Ta5W4Pt [P4/mmm, No. 123] was studied in PBEsol, where its elastic constant C33 equals 403.6 GPa, its elastic constant C44 equals 74.07 GPa, its Poisson's ratio (Hill average) equals 0.360, its longitudinal speed of sound in a polycrystal equals 4.487 km/s, its transverse speed of sound in a polycrystal equals 2.098 km/s and its elastic Debye temperature equals 276.1 K.